Crystal, Symmetry, Theory, Real part of the dielectric function at 633 nm, ε2 at 633 nm
rhombohedral Ca-In-Al compound Ca4In2Al, R-3m, r2SCAN, -6.1, 17
Y2Rh5CuSi2, P4/mbm, r2SCAN, -5.3, 26
hexagonal Ca-Ti-Ir compound Ca2TiIr3, P6_3/mmc, r2SCAN, 0.72, 26
tetragonal Ba-Zn-Ga-Al compound BaZnGaAl2, I4mm, r2SCAN, 6.1, 27
Ni6Be5B, Cmmm, r2SCAN, -4.1, 15
rhombohedral Fe6CN, R-3, r2SCAN, 2.1, 24
orthorhombic Sr-Au-Sn compound SrAuSn, Pnma, r2SCAN, 7.8, 18
cubic Na-Pb compound Na15Pb4, I-43d, r2SCAN, -3.7, 17